Relaxed structures from a DFT study of the etch step (*O)3SiF + HF(g) + HF(g) → (*O)2SiF2 + *OH + HF(g) (HF breaking the Si-O back bond, with a second HF as the proton's relay; once the site has reacted with 1 HF) on bare α-quartz SiO2(0001), closed by siloxane bridges

They can include metastable forms, forms that only their symmetry keeps from distorting, and reference structures, such as a clean host or a free molecule. Many lattices were held, and may come from another functional. Learned potentials proposed many of the starting structures, and made any amorphous part.

A slab (2 F, 16 H, 77 O and 35 Si atoms), relaxed in r2SCAN+rVV10 with the first 56 atoms held:
130
Lattice="12.8783 0 0 -6.4392 11.153 0 0 0 25" pbc="T T F"
O 4.898 0.035 6
H 0.004 0.703 6.009
O 0.299 1.628 6
H 8.283 2.296 6.009
O 8.578 3.221 6
H 3.683 3.89 6.009
O 3.978 4.815 6
H -0.916 5.483 6.009
O -0.621 6.408 6
H 7.363 7.076 6.009
O 7.658 8.001 6
H 2.764 8.669 6.009
O 3.058 9.595 6
H -1.836 10.263 6.009
H 6.634 0.006 6.192
H 2.035 1.599 6.192
H 10.314 3.192 6.192
H 5.714 4.786 6.192
H 1.115 6.379 6.192
H -3.484 7.972 6.192
H 4.794 9.565 6.192
O 7.541 0.274 6.441
O 2.942 1.867 6.441
O -1.658 3.46 6.441
O 6.621 5.053 6.441
O 2.022 6.647 6.441
O -2.578 8.24 6.441
O 5.701 9.833 6.441
Si 4.106 0.968 7.098
Si -0.493 2.562 7.098
Si 7.786 4.155 7.098
Si 3.187 5.748 7.098
Si -1.413 7.341 7.098
Si 6.866 8.935 7.098
Si 2.267 10.528 7.098
O 9.677 0.513 7.697
O 5.077 2.107 7.697
O 0.478 3.7 7.697
O 8.757 5.293 7.697
O 4.157 6.887 7.697
O -0.442 8.48 7.697
O -5.042 10.073 7.697
O -0.869 1.538 8.291
O 7.41 3.131 8.291
O 2.81 4.724 8.291
O -1.789 6.317 8.291
O 6.49 7.911 8.291
O 1.891 9.504 8.291
O -2.709 11.097 8.291
Si 10.744 0.739 8.89
Si 6.144 2.333 8.89
Si 1.545 3.926 8.89
Si -3.054 5.519 8.89
Si 5.225 7.113 8.89
Si 0.625 8.706 8.89
Si -3.974 10.299 8.89
O 6.561 0.886 9.447
O 10.229 4.052 9.391
O 5.634 5.653 9.424
O 4.727 10.438 9.441
O 1.931 2.47 9.464
O 0.917 7.241 9.517
O -3.532 8.868 9.482
O 10.135 1.566 10.122
O 5.556 3.168 10.137
O -3.625 6.357 10.138
O 4.64 7.944 10.138
O 0.081 9.566 10.142
O -4.605 11.135 10.127
O 0.977 4.747 10.151
Si 1.867 1.476 10.724
Si 10.224 3.083 10.678
Si 5.555 4.678 10.697
Si -3.592 7.853 10.731
Si 4.649 9.452 10.708
Si 0.084 11.066 10.725
Si 0.919 6.234 10.781
H -0.534 2.952 11.381
O -1.371 3.393 11.582
O 4.239 4.816 11.636
O 5.221 0.012 11.688
O 7.774 0.312 11.674
O 0.555 1.678 11.705
O 3.136 1.782 11.667
O 8.957 3.294 11.653
O 6.805 5.054 11.653
O 2.187 6.673 11.687
O 7.978 7.986 11.68
O -2.327 8.156 11.699
O 3.348 9.589 11.664
O 5.912 9.793 11.661
O -0.328 6.146 11.825
Si 7.932 0.42 13.289
Si 3.311 1.908 13.276
Si 8.916 3.136 13.265
Si 4.21 4.656 13.262
Si 6.94 5.11 13.267
Si 2.331 6.746 13.303
Si 7.935 7.826 13.301
Si -2.201 8.277 13.317
Si 3.321 9.45 13.291
Si 6.055 9.9 13.272
Si -1.234 11.01 13.312
Si 0.536 1.505 13.354
Si -0.372 6.133 13.459
O 4.319 3.097 13.64
O -5.804 11.079 13.64
O 8.99 1.573 13.663
O 7.977 6.264 13.703
O 3.371 7.897 13.706
O -1.177 9.449 13.708
O 7.491 3.696 13.791
O 2.868 5.317 13.832
O 3.855 0.517 13.871
O 6.47 0.649 13.931
O 1.868 2.219 13.906
O 10.071 4.041 13.936
O 5.49 5.403 13.903
O -1.719 6.868 13.935
O 6.597 8.502 13.857
O -3.662 8.569 13.938
O 2.006 10.155 13.859
O 4.611 10.192 13.916
O 0.89 7.03 13.954
O -0.692 2.155 14.16
O -0.223 4.723 14.186
H 9.758 4.722 14.542
Si -0.544 3.463 15.116
F 0.686 3.267 16.082
F -1.719 3.626 16.149
